crystal; space group; case; method; calculated bandgap energy [eV]; observed
Tl2ClI; Amm2; -; DFT-PBE; 1.55; -
cinnabar-type HgTe; -; at 0.5 GPa; WC; 0.27; HgTe (zincblende, F-43m) at ambient pressure: band gap 0.0 eV (298 K, zero-gap, direct)
Ti2Si3C3Sn2; R3m; -; rVV10; 0.00; -
ZnSc2O4; Fd-3m; -; HSE03; 4.67; -
HfNbV2O8; C2/m; spins ferromagnetic; DFT (LDA); 0.00; -
Al3NO3; R-3m; -; DFT (LDA); 4.37; -
Ca3HgO4; P4/mmm; -; HSE06@PBE; 1.21; -
TlBiTe2; R-3m; -; HSE06@PBE; 0.72; -
BaSrTiNbO6; F-43m; on the lattice of BaSrHfNbO6; DFT-r2SCAN; 0.00; -
rock-salt ZrN; Fm-3m; +1% uniaxial strain along [001]; DFT-r2SCAN; 0.00; unstrained ZrN (NaCl type, Fm-3m): band gap 0 eV (a metal, no gap)
Sb2S3; -; 2D slab; DFT-PBE; 0.72; -
In4PAs2Sb; P3m1; -; DFT-PBEsol; 0.00; -
natrite (Na2CO3); -; -; HSE06@PBE; 5.91; -
Cd2MgN2; I4/mmm; -; DFT-PBE; 0.00; -
GaBN2; P3m1; +1.6% biaxial strain in the (0001) plane; DFT-r2SCAN; 3.52; -
GeTiO3; Pm-3m; -; PBE0; 3.86; -
SiGe; P63/mmc; -; PBEsol+SOC; 0.00; Si0.5Ge0.5 (alloy, amorphous): optical gap 1.45 eV (film, hydrogenated a-Si,Ge:H, about 50 at.% Ge, glow discharge, Tauc plot)
HfZrO4; P4/mmm; -; r2SCAN+rVV10; 3.90; -
Zr2TiSiO8; I-4m2; +2% biaxial strain in the (001) plane, other dimensions held; B3LYP; 5.35; -
t-HfO2; -; -1% biaxial strain in the (001) plane; DFT-PBE; 4.65; unstrained HfO2 (phase not stated): band gap 5.5 eV
Cs2InBiBrCl5; I4mm; -; PBE0@PBE; 2.53; -
NiCu7; Cmmm; -; LAK; 0.00; -
Hf3ZrO8; P-42m; +2% uniaxial strain along [001]; DFT-PBEsol; 4.43; -
Al3P2Sb; P3m1; -; HSEsol; 0.78; -